DFT results

[DFT (LDA)] Li₂NbBiO₆ (R3): wavenumber of the lowest-lying optical phonon at the Brillouin zone centre (negative if imaginary) = 125.7 cm-1, ⟨ε_∞⟩ = 5.596, long-wavelength refractive index n_∞ averaged over polarisation directions = 2.366
[DFT-r2SCAN] Ta₆AlGeC₄ (P-6m2): density = 12.98 g cm⁻³, mean nearest-neighbour (NN) spacing = 2.294 Å, a-axis length = 3.112 Å, unit cell dimension c = 18.81 Å, average distance from the Ge site to its 6 nearest neighbors = 2.755 Å
[PBE0] ordered YSc₀.₅In₀.₅N₂ (I4/mmm), +2% biaxial strain in the (110) plane: computed E_g^dir = 1.651 eV
[LAK] ordered CdS₀.₂₅Se₀.₂₅Te₀.₅ (P3m1), P3m1 order with 30% unlike pairs: computed VBM–CBM gap = 0.69 eV
[DFT-PBEsol] 4H-carbon, +0.8% uniaxial strain along [0001] (remark: without LO-TO splitting): ω_max(Γ) = 1306 cm-1 [experiment: unstrained C (diamond, Fd-3m): highest zone-centre phonon 1332 cm⁻¹ (single crystal, Raman)]
[PET-OMat-S (machine-learned potential)] 2H-tungsten disulphide (remark: doubtful: it includes the strain energy of another functional's geometry): ΔE (vs. R3m phase) = -3.02 meV/atom
[DFT-PBE] CaMgCuS₃ (P-6), +3% uniaxial strain along [0001], other dimensions held: density of states N(E) averaged over approximately E_F ± 0.2 eV = 0.485 states/eV per atom, strain energy = 6.984 meV/atom, σ_uniaxial (tensile > 0) = 3.649 GPa
[DFT-r2SCAN] FeNiGeO₄ (Pnma): largest local magnetic moment (spin contribution) = 3.640 μ_B